Calculations on As1 Ta2 in P6<sub>3</sub>/mmc, hexagonal with r²SCAN+rVV10 yield a theoretical density of 13.80 g/cm³, a cohesive energy of 6.76 eV per atom and a density of states at the Fermi level of 1.00 per eV per atom. With DFT (r2SCAN), we obtain for MnRuPt8 in P4/m a theoretical density of 19.02 g/cm³, a formation energy ΔE<sub>cp</sub> relative to the most competing phases of 58 meV/atom, a cohesive energy of 5.66 eV per atom and a density of states at the Fermi level of 1.21 per eV per atom. With DFT (r2SCAN), we obtain for B1 N2 V1 in R3m, rhombohedral a theoretical density of 5.05 g/cm³ and a cohesive energy of 6.05 eV per atom. Calculations on Au1 Hf1 In1 in F-43m, cubic with DFT-PBE yield a theoretical density of 11.97 g/cm³, a formation energy ΔE<sub>cp</sub> relative to the most competing phases of -20 meV/atom and a cohesive energy of 4.32 eV per atom. With r²SCAN+rVV10, we obtain for As2 Sr3 Te2 Th1 in R-3m, rhombohedral a theoretical density of 5.71 g/cm³, a formation energy ΔE<sub>cp</sub> relative to the most competing phases of 30 meV/atom and a cohesive energy of 4.71 eV per atom. With DFT (r2SCAN), we obtain for B6 Mg1 Y1 in Cmmm, orthorhombic a theoretical density of 3.56 g/cm³, a formation energy ΔE<sub>cp</sub> relative to the most competing phases of 149 meV/atom, a cohesive energy of 5.70 eV per atom and a density of states at the Fermi level of 0.14 per eV per atom. Calculations on Ga1 Li1 Si1 in P6<sub>3</sub>mc, hexagonal with DFT (r2SCAN) yield a theoretical density of 3.59 g/cm³, a cohesive energy of 3.27 eV per atom and a density of states at the Fermi level of 0.02 per eV per atom. Calculations on Cr2 Na1 O4 in C2/m, monoclinic with DFT (r2SCAN) yield a theoretical density of 4.43 g/cm³, a formation energy ΔE<sub>cp</sub> relative to the most competing phases of 63 meV/atom and a cohesive energy of 4.99 eV per atom. With DFT (r2SCAN), we obtain for Ir3 Mo1 in Pm-3m, cubic a theoretical density of 19.36 g/cm³, a formation energy ΔE<sub>cp</sub> relative to the most competing phases of 71 meV/atom, a cohesive energy of 7.04 eV per atom and a density of states at the Fermi level of 0.65 per eV per atom. Calculations on As1 Li1 Na2 in P6<sub>3</sub>/mmc, hexagonal with DFT (r2SCAN) yield a theoretical density of 2.47 g/cm³, a formation energy ΔE<sub>cp</sub> relative to the most competing phases of -4 meV/atom and a cohesive energy of 2.30 eV per atom. With DFT-PBE, we obtain for Sm3O4Br in Cmcm a theoretical density of 6.47 g/cm³ and a formation energy ΔE<sub>cp</sub> relative to the most competing phases of -12 meV/atom. Experiment gives Sm3O4Br (phase not stated) a density of 6.64 g/cm³. Calculations on AlMoO3 in R-3 with r²SCAN+U yield a theoretical density of 5.59 g/cm³ and a formation energy ΔE<sub>cp</sub> relative to the most competing phases of 19 meV/atom. With DFT (r2SCAN), we obtain for As1 O3 Sb1 in P2<sub>1</sub>/c, monoclinic a theoretical density of 4.49 g/cm³, a formation energy ΔE<sub>cp</sub> relative to the most competing phases of 34 meV/atom and a cohesive energy of 4.11 eV per atom. Calculations on Co2 Nb1 Sb2 V1 in I-42d, tetragonal with DFT-PBE yield a theoretical density of 8.09 g/cm³, a formation energy ΔE<sub>cp</sub> relative to the most competing phases of 2 meV/atom, a cohesive energy of 4.86 eV per atom and a density of states at the Fermi level of 0.95 per eV per atom. Calculations on MgCrAs in P4/nmm with r²SCAN+rVV10 yield a theoretical density of 4.80 g/cm³, a formation energy ΔE<sub>cp</sub> relative to the most competing phases of 61 meV/atom, a cohesive energy of 3.34 eV per atom and a density of states at the Fermi level of 0.02 per eV per atom. With DFT (r2SCAN), we obtain for Al1 B2 Na3 O6 in P-1, triclinic a theoretical density of 2.96 g/cm³, a formation energy ΔE<sub>cp</sub> relative to the most competing phases of 37 meV/atom and a cohesive energy of 5.55 eV per atom.